Calculated properties

## hexagonal LaAuAs in P63/mmc, (11-20) surface plane, 8.8 Å thick layer
PBEsol results
N(E) within ~0.2 eV of EF: 0.555 states/eV per atom

## trigonal Ti4Nb3Pt2 in P-3m1, neutral interstitial hydrogen atom (H_i), supercell size: 36 atoms, reference: pure elements
SevenNet-0 (machine-learned potential) results
E_f: -0.11 eV

## FePd3Cu in Cmcm, (001) surface, 5.8 Å film
GAM results
remark: doubtful: it includes the strain energy of another functional's geometry
specific surface energy: 1.41 J/m2

## triclinic W2Te3Se3 in P-1
rVV10 results
average volume per atom: 24.6 Å^3/atom

## monoclinic SrAuSbSe3 in P21/m, sodium on the strontium site (Na_Sr), 1-in-4 replacement
OFR2 results
N(E) within ~0.4 eV of EF: 0.155 states/eV per atom

## Sc3SiC in Pm-3m
LDA results
N(E) within ~0.4 eV of EF: 0.411 states/eV per atom
G_VRH: 95.32 GPa
aggregate Young's modulus Y (VRH): 226.7 GPa
C11: 286.9 GPa
C12: 38.68 GPa
C44: 79.83 GPa

## Li2CaMgCl6 in R3, Sc substituting for Ca, 1 in 4
PBEsol results
ΔE_sub: 2.08 eV

## rhombohedral BaSi2 in R-3m
HSE06 results
N(E) within ~0.4 eV of EF: 0.230 states/eV per atom

## hexagonal Sr2Mg6Zn3 in P-62m, (10-10) surface plane, 14.7 Å thick layer
HSE06 results
WF: 3.20 eV

## tetragonal HfPd2Cu in P4/mmm
PBEsol results
C13: 116.9 GPa
C33: 337.4 GPa
C44: 66.20 GPa
Poisson's ratio νH in the Hill approximation: 0.348

## hexagonal YHfCoAs2 in P63mc
PET-OMat-S+D3(BJ) (machine-learned potential) results
incompressibility: 123 GPa

## monoclinic TaWMo2Se8 in Cm, neutral missing selenium atom (V_Se) (site 8 of 8), periodic cell with 24 atoms
HISS results
N(E) within ~0.4 eV of EF: 0.097 states/eV per atom